{"compound": "the reactant complex of the gas-phase abstraction TiF4 + SiH3 → TiF3 + SiH3F", "system": "doublet", "method": "ωB97X-D3(BJ)", "distance between the Ti and F atoms whose bond is broken in the reaction [Å]": 1.76, "MBO(Ti–F) for the bond broken during the reaction": 0.96, "Si–F separation for the bond created by the reaction [Å]": 3.17, "Si-F Mayer bond order (bond formed by the reaction)": 0.00}
{"compound": "gaseous TiF4(NCMe)", "system": "name: (acetonitrile)tetrafluorotitanium", "method": "ωB97X-D3(BJ)", "central atom–ligand distance d(Ti–F) [Å]": 1.756, "Ti–N distance [Å]": 2.343, "min ∠F-Ti-F [deg]": 99, "widest F–Ti–F angle [deg]": 118, "minimum F-Ti-N angle [deg]": 81, "widest F–Ti–N angle [deg]": 180}
{"compound": "homogeneous gas reaction in which TiF4 and AlH(CH3)2 swap ligands to yield TiHF3 and Al(CH3)2F", "method": "ωB97X-D3(BJ)", "Ti–F bond distance (reacting bond, first reactant) [Å]": 1.74, "BO_Mayer(Ti–F) of the reacting bond in reactant 1": 0.98, "Hirshfeld stockholder charge of the first reactant's titanium atom [e]": 0.84, "Al–H bond length (reacting bond, second reactant) [Å]": 1.59, "MBO of the reacting Al–H bond in reactant 2": 0.94, "charge on the aluminum centre in the second reactant by Hirshfeld partitioning [e]": 0.55}
{"compound": "gaseous TiFCl3⁺", "system": "doublet, cation of: trichlorofluorotitanium", "method": "ωB97X-D3(BJ)", "Ti–F distance [Å]": 1.700, "shortest Ti–Cl bond length (central atom to ligand) [Å]": 2.100, "max. central atom-ligand distance d(Ti-Cl) [Å]": 2.239, "min ∠Cl-Ti-Cl [deg]": 73, "widest Cl–Ti–Cl angle [deg]": 115, "minimum Cl-Ti-F angle [deg]": 115}
{"compound": "gaseous TiF2Cl2", "method": "PBE0-D3(BJ)", "distance from the central Ti to the ligand F atom [Å]": 1.734, "distance from the central Ti to the ligand Cl atom [Å]": 2.172, "IAO charge on the central Ti [e]": 1.50, "net Bader charge on the Ti center [e]": 2.28}
{"compound": "gaseous TiF3(NMe2)⁺", "system": "doublet, cation of: (dimethylamido)trifluorotitanium", "method": "ωB97X-D3(BJ)", "central atom–ligand distance d(Ti–F) [Å]": 1.719, "Ti–N distance [Å]": 2.044, "min ∠F-Ti-F [deg]": 113, "widest F–Ti–F angle [deg]": 115, "minimum F-Ti-N angle [deg]": 103, "widest F–Ti–N angle [deg]": 105}
{"compound": "post-reaction complex of the ligand exchange TiF4 + AlI3 → TiF3I + AlFI2 in the gas phase", "system": "singlet", "method": "ωB97X-D3(BJ)", "distance between the Ti and F atoms whose bond is broken in the reaction [Å]": 2.02, "MBO(Ti–F) for the bond broken during the reaction": 0.39, "distance between the Al and I atoms whose bond is broken in the reaction [Å]": 4.29, "MBO(Al–I) for the bond broken during the reaction": 0.00, "Ti–I separation for the bond created by the reaction [Å]": 2.49, "Ti-I Mayer bond order (bond formed by the reaction)": 1.36}
{"compound": "gaseous TiF2", "method": "PBE0-D3(BJ)", "distance from the central Ti to the ligand F atom [Å]": 1.790, "IAO charge on the central Ti [e]": 1.12, "net Bader charge on the Ti center [e]": 1.47}
{"compound": "homogeneous gas reaction in which TiF4 and BCl3 swap ligands to yield TiClF3 and BCl2F", "method": "ωB97X-D3(BJ)", "Ti–F bond distance (reacting bond, first reactant) [Å]": 1.74, "BO_Mayer(Ti–F) of the reacting bond in reactant 1": 0.98, "Hirshfeld stockholder charge of the first reactant's titanium atom [e]": 0.84, "B–Cl bond length (reacting bond, second reactant) [Å]": 1.74, "MBO of the reacting B–Cl bond in reactant 2": 1.33, "charge on the boron centre in the second reactant by Hirshfeld partitioning [e]": 0.16}
{"compound": "TS of the ligand exchange MoF6(g) + TiCl4(g) → MoClF5(g) + TiCl3F(g)", "system": "singlet path, step 1 of 2", "method": "ωB97X-V", "Ti–F separation for the bond created by the reaction [Å]": 2.22, "Ti-F Mayer bond order (bond formed by the reaction)": 0.19}